Calculated properties

Ti2MnPt (P4/mmm) / DFT (r2SCAN) / avg. Bader charge (Ti) 1.35 e / avg. Bader charge (Mn) -1.04 e / avg. Bader charge (Pt) -1.67 e
Bi3LiO4Br2 (Amm2, orthorhombic) / DFT (r2SCAN) / Br 4p PDOS per atom integrated over occupied states 5.5 / Br 4p-band center vs. VBM (occupied states) -1.33 eV
NaCmTiO4 (P4/nmm, tetragonal) / DFT (r2SCAN) / NN Ti–O separation 1.75 Å / NN Na–O separation 2.28 Å / shortest Cm–O bond length 2.30 Å
HfCe2Cs2Se6 (C2/m, monoclinic) / r2SCAN+rVV10 shifted to the HSE06 gap / long-wavelength refractive index 2.11 / high-frequency relative permittivity 4.46 / real part of the complex refractive index at 589 nm 2.19 / Δn(λ → ∞) 0.126 / birefringence (λ = 589 nm) 0.154 / Vd 19
Sn4SbTe7 (P-3m1, trigonal), 119Sn Mössbauer spectroscopy / r2SCAN+rVV10 / average isomer shift relative to CaSnO3 or SnO2 2.76 mm/s
NbTe3 (P21/m) / r2SCAN+rVV10 / plasma frequency 3.88 eV / rms band velocity at the Fermi level 6.65 ×10⁵ m/s / ρλ 24.5 ×10⁻¹⁶ Ω m² / plasma frequency along the direction where it is lowest 1.05 eV / largest principal value of ωp 6.00 eV / ρλ product along the best axis 12.1 ×10⁻¹⁶ Ω m²
NbTa14Zr (Cmmm, orthorhombic) / DFT (r2SCAN) / reflectance dip wavelength 540 nm / reflectivity at the bottom of the spectral dip 35 %
Au4Cu3Ti (Pmma, orthorhombic) / DFT (r2SCAN) / reflectance dip wavelength 690 nm / reflectivity at the bottom of the spectral dip 57 %